Within transition-state theory on r2SCAN+rVV10, the reaction Si-O + HCl → Si-Cl + H-O of one molecule with one Si-O bond in a-SiOₓ (x = 1.75, Si₄₀O₇₀ model) (one representative reaction site, 1.62 Å bond, target Si linked to 3 O and 1 Si, leaving-group O linked to 2 Si at 156° to that bond) (remark: not checked against measurements; the glass is a bond-switching model; rough, as the saddle's unstable mode wasn't resolved; no tunnelling or back reaction) is found to have a log10 of the attempt frequency in s⁻¹ at 25 °C, including the zero-point energy factor of 12.9, a log₁₀ of the elementary-step rate constant in s⁻¹ once the molecule has reached the bond, at 400 °C of 3.3, a base-10 logarithm of the per-bond reaction rate in s⁻¹ under equilibrium with the gas phase (p = 1 bar, T = 400 °C) of -11.3, a log10 of the attempt frequency in s⁻¹ at 400 °C, including the zero-point energy factor of 12.6, a log₁₀ of the elementary-step rate constant in s⁻¹ once the molecule has reached the bond, at 900 °C of 7.1 and a base-10 logarithm of the per-bond reaction rate in s⁻¹ under equilibrium with the gas phase (p = 1 bar, T = 900 °C) of -4.3.

a V_As–F complex near the Al₂O₃/cation-terminated In₀.₅Ga₀.₅As(001) interface (interface 1 (cation-terminated upper (001) face of In₀.₅Ga₀.₅As under Al₂O₃), 4.9 Å into In₀.₅Ga₀.₅As) was studied in hybrid DFT (HSE06) (remark: one site in one model; includes a wider rearrangement of the stack; not checked against measurements), where its binding energy of F relative to a free F atom (positive if bound), charge state +2 before and after binding equals 5.56 eV, its binding energy of F relative to a free F atom (positive if bound), charge state +1 before and after binding equals 4.30 eV, its binding energy of F relative to a free F atom (positive if bound), charge state 0 before and after binding equals 4.99 eV, its F binding energy Eb (free-atom reference, EF at the In₀.₅Ga₀.₅As VBM, positive = bound) equals 5.00 eV, its F binding energy relative to the gas-phase atom (positive when bound, EF midway between the VBM and CBM of In₀.₅Ga₀.₅As) equals 4.74 eV and its F binding energy Eb (free-atom reference, positive if bound, EF at the In₀.₅Ga₀.₅As CBM) equals 4.67 eV.

A Hᵢ-Ta_Hf pair in orthorhombic hafnium dioxide (Pca2₁) (charge -1, spin 1/2, about C1 symmetry, nucleus: Ta with 1 H at 1.82 Å and 7 O at 2.02 to 2.73 Å, part of the defect and with the most spin) was studied in hybrid DFT (HSE06) (remark: the electron may be partly the host's own), where its site spin magnetisation (Voronoi-cell integration) equals 0.674 electrons, its local s-channel spin population (PAW-sphere projection) equals 0.111 electrons, its d contribution to the site's PAW-sphere spin magnetisation equals 0.674 electrons and its atomic f spin population ρf (PAW sphere) equals 0.001 electrons.

Within r2SCAN+rVV10, the reaction Hf-O + H2 → Hf-H + H-O of one molecule with one Hf-O bond in amorphous phase of HfAl₂O₅ (for one 2.09 Å bond chosen for a low-energy transition state, attacked Hf bonded to 6 O, leaving O bonded to 2 Al and 1 Hf at 99° and 111° to that bond) (remark: a learned potential made the glass) is found to have a theoretical supercell bandgap at the Γ point prior to insertion of the molecule of 4.72 eV and a theoretical HOMO–LUMO gap of the reactant-complex cell at Γ of 4.71 eV.

Within HSE06 on r2SCAN geometries, a Zn atom (bonded to 4 O; 3.83 Å from the defect) at interstitial H (charge -1; as H on metal; nearest metals In at 1.9 Å, In at 1.9 Å, Ga at 3.2 Å, Ga at 3.3 Å and Ga at 3.3 Å) in amorphous In-Ga-Zn oxide (In:Ga:Zn = 3:1:1) (remark: such values missed their lab check; a learned potential made the glass; usually not the lowest form at this charge) is found to have a ⁶⁷Zn NMR quadrupolar coupling parameter C_Q of 14.5 MHz.

Within ωB97M-V//r2SCAN+rVV10, HNMe2 adsorbed on α-cristobalite SiO2(101) with 4.9 Cl per nm² (non-dissociative adsorption, θ = 0.61 nm⁻²) (remark: not checked against measurements) is found to have an E_ads (negative for stable adsorption) of -0.38 eV.

Within transition-state theory on PBEsol with r2SCAN+rVV10's prefactor, Mn_1 on Pt(111) (remark: the same calculation in r2SCAN+rVV10 missed its lab check on barriers) is found to have a surface-diffusion hop rate per path, lowest-barrier direction, 25 °C of 5.6e+09 s⁻¹, a surface-diffusion hop rate per path, lowest-barrier direction, 100 °C of 1.9e+10 s⁻¹ and a surface-diffusion hop rate per path, lowest-barrier direction, 250 °C of 7.8e+10 s⁻¹.

Ga interstitial in a-Ta₄N (geometry-optimized from the largest cavities, site average) was studied in PBEsol on r2SCAN geometries (remark: the same calculation in r2SCAN missed its lab check; a learned potential made the glass; single hops understate the barrier to diffusion), where its minimum migration energy for one hop equals 2.12 eV and its solution energy at the transition state of the lowest-barrier hop (bulk Ga reference) equals 1.43 eV.

Within r2SCAN+rVV10//rev-vdW-DF2, Al(C₂H₅)₂* + RuCl₄* → Al(C₂H₅)₂Cl* + RuCl₃* on RuAl(110) (Al/Ru termination) (remark: the same calculation in rev-vdW-DF2 missed its lab check; the slab's lower magnetic state isn't used) is found to have a barrier height from the separately adsorbed reactants of 0.46 eV.

SiH₃Cl* dissociation to SiH₂Cl* + H* on the (110) face of Si-terminated Mo₃Si carrying 3.0 CO per nm² (A = 1.35 nm²) was studied in optB88-vdW//rev-vdW-DF2 (remark: the same calculation in rev-vdW-DF2 missed its lab check on clean surfaces' barriers), where its transition-state energy relative to the adsorbed reactant equals 0.19 eV, its reverse reaction barrier with respect to separately adsorbed products equals 0.00 eV, its ETS − E(gas-phase reactant) equals -1.21 eV and its TS energy shift, covered minus clean surface, gas-referenced equals 0.06 eV.

Within r2SCAN+rVV10, O₂ on α-Al₂O₃(0001) chlorinated to 5.1 terminal Cl per nm², with 5.1 bridging OH per nm² (non-dissociative adsorption, θ = 0.73 nm⁻²) (remark: not checked against measurements) is found to have an E_ads (negative for stable adsorption) of -0.08 eV.

A Ga atom (bonded to 5 O; 3.19 Å from the defect) at interstitial H (charge -1; as H on metal; nearest metals Zn at 1.6 Å, Ga at 1.8 Å, Ga at 2.9 Å, Zn at 3.1 Å and Zn at 3.2 Å) in a-GaZnO (Ga:Zn = 2:1) was studied in DFT (r2SCAN) (remark: not checked against measurements; a learned potential made the glass; usually not the lowest form at this charge; without the cell's charged background, about 0.2 eV higher per unit of positive charge; with the core hole its sign may differ), where its initial-state Ga 1s core-level binding energy shift relative to the Ga average in the defect-free film equals -0.33 eV and its change in the atom's initial-state Ga 1s binding energy on introducing the defect equals -0.14 eV.

Within r2SCAN+rVV10//rev-vdW-DF2, the reaction W((CH3)3CN)2(N(CH3)2)2(g) + 12 H2O(g) → W(s) + 12 CO(g) + 27 H2(g) + 2 N2(g) (remark: this method missed its lab check, putting depositions too far uphill) is found to have a ΔE_rxn (electronic) of 29.22 eV, a ΔG_rxn (200 °C, each gas at 1 bar) of 5.97 eV, a ΔG_rxn (300 °C, each gas at 1 bar) of 2.35 eV and a ΔG_rxn (400 °C, each gas at 1 bar) of -1.32 eV.

Within BEEF-vdW on rev-vdW-DF2 geometries, an ordered monolayer of the amine C12H27N (R-NH2 → RNH2*, R = dodecyl) on unpassivated (110) face of rutile-structured TiO₂ (5.23 molecules per square nanometre, with 2 in the computational cell) (remark: not checked against measurements; sensitive to the slab's thickness; not every molecule is bonded to the surface) is found to have a ΔE_rxn per molecule (vs uncoated surface + gas, negative if favourable) of -1.47 eV.

one arsenic atom incorporated on the titanium sublattice of TiSi at 3.1 Å below the Si/Ti-terminated (210) face (b shortest, a longest axis, As relaxes away from the substitutional position) was studied in BEEF-vdW on rescaled rev-vdW-DF2 geometries (remark: the same calculation in rev-vdW-DF2 missed its lab check on pure metals), where its formation energy of substitutional As at the Ti site relative to AsH₃(g) − 3/2 H₂(g) and Ti(s) equals 2.73 eV and its impurity segregation energy, E(this site) − E(same site type 5.1 Å deep) equals -0.54 eV.

Within rev-vdW-DF2, the band of the symmetric Hf-N stretch of N bonded to two C and Hf (mixed with the rock of CH3 bonded to N; symmetric N-C stretch of CH3 bonded to N; one mode per cell) at the reacting site after the step Si-H* + Hf(NMe2)4 → Si-Hf(NMe2)3* + HNMe2 on 4H-SiC(0001), with one H on each top Si atom (1.0 nm² cell) (remark: not checked against measurements; the product may have lower forms) is found to have an integrated IR absorption intensity per cell, polarised along the surface normal of 1.0 km/mol.